Compound & Space group & Case & Method & Result \\
\hline
cubic Laves phase Co$_{2}$Ti & - & substitutional rhenium impurity at the titanium site, 12.5% Re doping & GGA-PBEsol & lattice constant a 6.550 Å; mean distance from the doped site to its 16 nearest neighbours 2.722 Å; change in volume per atom -0.115 % \\
Au$_{3}$MnTi$_{4}$ & P4/mmm & - & r²SCAN & lattice constant a 2.995 Å; lattice constant c 14.24 Å \\
InGa4BP6 & P3m1 & - & r²SCAN & lattice constant a 3.810 Å; lattice constant c 18.82 Å \\
BiCd$_{2}$NaKSb & Cm & - & r²SCAN & lattice constant a 8.483 Å; lattice constant b 4.904 Å; lattice constant c 8.880 Å; density 5.553 g/cm³; mean distance to the nearest neighbour 3.073 Å; mean distance from Cd to its 7 nearest neighbours 3.091 Å \\
Al$_{3}$In$_{4}$Sb$_{7}$ & Cm & substitutional selenium impurity at the antimony site (site 7 of 7), 1 in every 21 substituted & r²SCAN & lattice constant a 7.824 Å; lattice constant b 4.527 Å; lattice constant c 25.91 Å; mean distance from the doped site to its 4 nearest neighbours 2.722 Å; change in volume per atom -0.063 % \\
AgCu4Zn8 & C2/m & - & r²SCAN & lattice constant a 9.823 Å; lattice constant b 8.491 Å; lattice constant c 4.942 Å \\
Ga$_{5}$PSb$_{4}$ & I-4 & substitutional tin impurity at the gallium site (next to 4 Sb), 1 in every 20 substituted & r²SCAN & lattice constant a 9.529 Å; lattice constant c 6.036 Å; mean distance from the doped site to its 4 nearest neighbours 2.812 Å; change in volume per atom 2.201 % \\
AlGaP$_{2}$ & R-3m & - & r²SCAN & lattice constant a 3.852 Å; lattice constant c 38.79 Å \\